When V2CSb (space group P6_3/mmc) (ε_biax = +4.5% in the (0001) plane) is calculated with LDA, the D(E) averaged from about 0.2 eV below to about 0.2 eV above EF is 0.978 states/eV per atom. We ran HSE06 on C10H10Br2N2Pd (space group C2/m) and found that its calculated energy gap is 3.45 eV.